Simulation summary

formula	symmetry	case	functional	remark	result
gamma-TeO2	P212121	-	LDA	-	orientationally averaged effective hole mass (harmonic average) 3.754 mₑ
Br3ClCs2Ge	#71	-	HSE06	-	computed bandgap energy 1.9 eV
Co3MnPd	#44	-1.2% biaxial strain in the (010) plane	PBEsol	doubtful	net magnetic moment μ 0.5 μ_B/atom
C2HgN2Se2	#14	-3% uniaxial strain along [010], other dimensions held	rVV10	-	orientationally averaged effective hole mass (harmonic average) 1.177 mₑ; E_strain 1.355 meV/atom; tension-positive uniaxial stress -0.703 GPa